Calculated properties

orthorhombic ordered Ta0.5Nb0.5B2 [Pmma] (superlattice period 2 + 2) was studied in optB88-vdW, where its density of states within about 0.4 eV of the Fermi level equals 0.326 states/eV per atom.
Within HSE03, hexagonal cobalt monosulfide is found to have a density of states within about 0.4 eV of the Fermi level of 0.367 states/eV per atom and a highest zone-centre vibration of the computed cell of 397.4 cm⁻¹.
trigonal SnHg5Se5Te [P3m1] was studied in OFR2, where its density of states within about 0.4 eV of the Fermi level equals 0.344 states/eV per atom.
Gd6Ga2CO [Fm-3m] was studied in DFT (PBEsol), where its density of states within about 0.4 eV of the Fermi level equals 0.810 states/eV per atom, its spin polarisation near the Fermi level equals -52.52 %, its shear modulus (Hill average) equals 55.19 GPa, its Young's modulus (Hill average) equals 135.4 GPa, its highest zone-centre vibration of the computed cell equals 469.1 cm⁻¹ and its largest spin moment on one atom equals 6.932 μB.
tetragonal Co2VSi3 [P-4m2] was studied in HSE06 hybrid DFT, where its density of states within about 0.4 eV of the Fermi level equals 0.291 states/eV per atom.
cubic AuCaSb [F-43m] was studied in WC, where its density of states within about 0.4 eV of the Fermi level equals 0.105 states/eV per atom.
Within r2SCAN meta-GGA, cubic PtPdCo4 [F-43m] is found to have a density of states within about 0.4 eV of the Fermi level of 0.938 states/eV per atom, a spin polarisation near the Fermi level of -71.48 %, a highest zone-centre vibration of the computed cell of 397.6 cm⁻¹ and a largest spin moment on one atom of 2.089 μB.
GeSi5C5Sn [P3m1] (at 20 GPa) was studied in DFT (PBEsol), where its density of states within about 0.4 eV of the Fermi level equals 0.131 states/eV per atom.
trigonal ordered Hf0.25Zr0.75S0.25Te1.75 [P3m1] was studied in HISS+SOC, where its density of states within about 0.4 eV of the Fermi level equals 0.161 states/eV per atom.
Within WC, orthorhombic ordered HfSi0.5Ge0.5 [Pmn21] is found to have a density of states within about 0.4 eV of the Fermi level of 0.258 states/eV per atom.
orthorhombic V2Ag5Au3 [Amm2] was studied in BEEF-vdW (remark: doubtful: the cells may be in different spin or electronic states, so their differences needn't come from the stated change), where its density of states within about 0.4 eV of the Fermi level equals 0.684 states/eV per atom.
Within HSE06+D3(BJ), tetragonal ordered ZrTaSe0.75S0.25 [I4mm] (constrained to the Ti4Ta4Se3S lattice) is found to have a density of states within about 0.4 eV of the Fermi level of 0.356 states/eV per atom.
rhombohedral Cs2RbNi3H9 [R-3m] was studied in DFT (PBEsol), where its density of states within about 0.4 eV of the Fermi level equals 0.248 states/eV per atom, its shear modulus (Hill average) equals 23.21 GPa, its Young's modulus (Hill average) equals 57.93 GPa, its elastic constant C11 equals 69.17 GPa, its elastic constant C12 equals 27.51 GPa and its elastic constant C13 equals 14.39 GPa.
Lu10CuAu [I4/mmm] was studied in vdW-DF-C09, where its density of states within about 0.4 eV of the Fermi level equals 1.287 states/eV per atom.
Mo2WAl9 [Fmmm] was studied in vdW-DF2, where its density of states within about 0.4 eV of the Fermi level equals 0.439 states/eV per atom.
Within DFT-LDA, CaF2-type cobalt disilicide is found to have a density of states within about 0.4 eV of the Fermi level of 0.316 states/eV per atom.
orthorhombic MgY2Ni [Cmmm] was studied in vdW-DF3-opt1, where its density of states within about 0.4 eV of the Fermi level equals 0.793 states/eV per atom.
Within SOGGA, monoclinic Ba2Mg2Al [C2/m] is found to have a density of states within about 0.4 eV of the Fermi level of 0.793 states/eV per atom.
SrCaAl4Pt2Pb2 [Amm2] was studied in HSE06 hybrid DFT, where its density of states within about 0.4 eV of the Fermi level equals 0.289 states/eV per atom, its highest zone-centre vibration of the computed cell equals 344.0 cm⁻¹ and its energy of mixing from SrAl2PtPb and CaAl2PtPb in the I4mm structure equals 4.666 meV/atom.
monoclinic Nb10CoIr [C2/m] was studied in HSE12s, where its density of states within about 0.4 eV of the Fermi level equals 0.692 states/eV per atom.
L12 HfPt3 [Pm-3m] was studied in DFT (PBEsol), where its density of states within about 0.4 eV of the Fermi level equals 0.144 states/eV per atom and its highest zone-centre vibration of the computed cell equals 181.3 cm⁻¹.
Within DFT (PBEsol), InNiO2 [C2/m] is found to have a density of states within about 0.4 eV of the Fermi level of 0.530 states/eV per atom, a spin polarisation near the Fermi level of 52.73 % and a highest zone-centre vibration of the computed cell of 505.3 cm⁻¹.
Ta2Nb2Co [I4/mmm] was studied in DFT-LDA, where its density of states within about 0.4 eV of the Fermi level equals 0.922 states/eV per atom.
BiGaAlAs3 [C2221] was studied in HSE06 hybrid DFT, where its density of states within about 0.4 eV of the Fermi level equals 0.113 states/eV per atom.
monoclinic ordered LaHf0.25Zr0.75Ge [C2/m] was studied in r2SCAN meta-GGA, where its density of states within about 0.4 eV of the Fermi level equals 1.186 states/eV per atom, its highest zone-centre vibration of the computed cell equals 202.7 cm⁻¹ and its energy of mixing from LaZrGe and LaHfGe in the I4/mmm structure equals 0.437 meV/atom.
Within rMS-RPBEl, tetragonal IrInO4 [I41md] is found to have a density of states within about 0.4 eV of the Fermi level of 0.556 states/eV per atom.
Within OFR2, BaSrLaHfO6 [Cm] is found to have a density of states within about 0.4 eV of the Fermi level of 0.923 states/eV per atom.
rhombohedral Sc6TeS12 [R-3] was studied in SOGGA, where its density of states within about 0.4 eV of the Fermi level equals 0.185 states/eV per atom.
orthorhombic Nb3CN2 [Ima2] was studied in r2SCAN meta-GGA, where its density of states within about 0.4 eV of the Fermi level equals 0.262 states/eV per atom.
orthorhombic FeAl2 [Fmmm] was studied in r2SCAN meta-GGA (remark: doubtful), where its density of states within about 0.4 eV of the Fermi level equals 0.333 states/eV per atom, its highest zone-centre vibration of the computed cell equals 439.4 cm⁻¹ and its largest spin moment on one atom equals 1.549 μB.
Within r²SCAN+D3(BJ)-ATM, monoclinic Y5Sc3O4 [C2] is found to have a density of states within about 0.4 eV of the Fermi level of 0.610 states/eV per atom and an energy of mixing from Sc2O and Y2O in the I41/amd structure of 48.63 meV/atom.
Within SG4, trigonal TaTiN2 [P321] is found to have a density of states within about 0.4 eV of the Fermi level of 0.396 states/eV per atom.